First-principles data

Crystal & System & Functional & Remark & Stable charge across the gap of β-Ga2O3 [e] \\
\hline
interstitial hydrogen near the interface of amorphous Al2O3 on (-201) β-Ga2O3 & 4.2 Å from interface 2 in a-Al2O3, bonded to 1 O for q = +1 and to 2 Al for q = -1 & r2SCAN meta-GGA & one site in one model; shallow levels aren't counted & 1 \\